Computed values

compound & case & theory & remark & result \\
\hline
loss of one Cl atom from adsorbed AlCl$_2$ to the Rh(100) surface, leaving AlCl* and Cl* & - & r²SCAN+rVV10//rev-vdW-DF2 & the same calculation in rev-vdW-DF2 missed its lab check; the top lies below the separated reactants or products & activation energy (E$_a$) relative to the adsorbed reactant state -0.03 eV \\
reaction Zr(CH3O)(MeCp)2(CH3)* → Zr(cyclo[C(CH2)CHCHCHCH])(CH3O)(MeCp)(CH3)* + H* on Al-terminated D023-ZrAl3(110) & - & r²SCAN+rVV10//rev-vdW-DF2 & the same calculation in rev-vdW-DF2 missed its lab check & activation energy (E$_a$) relative to the adsorbed reactant state 1.63 eV; transition-state energy relative to the gas-phase reactant 0.21 eV \\
reaction Ir(MeCp)(cod)* → Ir(cod)* + (MeCp)* on Ir(211) & cod: 1,5-cyclooctadiene & rev-vdW-DF2 & this method missed its lab check; an adsorbate's ring lies on the surface, and has nearly left its metal & activation energy (E$_a$) relative to the adsorbed reactant state 0.29 eV \\
surface reaction CH$_3$CH(CH$_3$)OH(ads) → CH$_3$CH(CH$_3$)O(ads) + H(ads) on Cp-covered Mo(110) (2.3 Cp nm⁻²) & supercell area of 1.75 nm² & optB88-vdW//rev-vdW-DF2 & the same calculation in rev-vdW-DF2 missed its lab check on clean surfaces' barriers & activation energy (E$_a$) relative to the adsorbed reactant state 0.23 eV \\